{"compound": "clean RuAl(110)", "system": "surface Al atom (bonded to 6 Ru and 3 Al, and to 2 O and Ru of the adsorbate; 0.1 Å below the adsorbate-free surface's top heavy atom; one of 2 alike) beside intact adsorbed RuO4, coverage 1.00 × 10¹⁴ cm⁻²", "method": "PBEsol ΔSCF on r²SCAN+rVV10 geometries", "remark": "its lab check passed, but had no case like this; partly dissociated, with a bond stretched by over 18%; at best metastable, as a reacted form is lower", "E_B(Al 2p3/2) − E_B(substrate Al 2p3/2) [eV]": 0.93}
{"compound": "hydroxylated (0001) surface of α-Al2O3 with a bridging OH density of 15.3 nm⁻²", "system": "Al atom (in AlClHO; bonded to O and Cl, and to 3 O of the surface) of the adsorbed product of the step O-AlCl2* + H2O → O-AlCl(OH)* + HCl (earlier: AlCl3 monomer binds at O-H and loses Cl as HCl), coverage 0.73 × 10¹⁴ cm⁻²", "method": "r²SCAN ΔSCF on r²SCAN+rVV10 geometries", "remark": "its lab check passed, but had no case like this; the product may have lower forms", "E_B(Al 2p3/2) − E_B(substrate Al 2p3/2) [eV]": 0.70, "initial-state contribution to the Al 2p3/2 core-level shift relative to the substrate peak [eV]": 0.35, "Al 2p3/2 XPS shift due to final-state effects, measured from the substrate's own peak [eV]": 0.35}
{"compound": "clean NiAl(110)", "system": "surface Al atom (bonded to 6 Ni and 3 Al, and to O of the adsorbate; 0.2 Å above the adsorbate-free surface's top heavy atom; one of 2 alike) beside intact adsorbed Si(OEt)4, coverage 1.08 × 10¹⁴ cm⁻²", "method": "PBEsol ΔSCF on r²SCAN+rVV10 geometries", "remark": "its lab check passed, but had no case like this; partly dissociated, with a bond stretched by over 18%", "E_B(Al 2p3/2) − E_B(substrate Al 2p3/2) [eV]": 0.35}
{"compound": "AlN(0001) surface with three F atoms per four surface Al atoms", "system": "surface Al atom (bonded to F and 3 N; 1.7 Å below the adsorbate-free surface's top heavy atom; one of 3 alike) beside reacted AlCl3 (split into AlCl2 (on Al and F) and Cl (on Al)), coverage 1.00 × 10¹⁴ cm⁻²", "method": "r²SCAN ΔSCF on r²SCAN+rVV10 geometries", "remark": "its lab check passed, but had no case like this; the slab has an unscreened polarization field; the slab's own field lowers the top's lines by roughly 0.55 eV against the substrate's; other products may be lower", "E_B(Al 2p3/2) − E_B(substrate Al 2p3/2) [eV]": -0.36, "initial-state contribution to the Al 2p3/2 core-level shift relative to the substrate peak [eV]": -0.78}